Simulation summary

r²SCAN run on amorphous form of InGaZnO4, O atom (bonded to 1 In, 1 Ga and 1 Zn; 3.03 Å from the defect) at an O vacancy (charge 0; the missing O was bonded to 2 In, 1 Ga and 1 Zn; nearest metals In at 2.1 Å, Zn at 2.2 Å, In at 2.3 Å, Ga at 2.4 Å and Zn at 3.3 Å) (remark: such values missed their lab check; a learned potential made the glass) finished: quadrupole coupling C_Q of ¹⁷O = 4.47 MHz, field-gradient asymmetry η = 0.33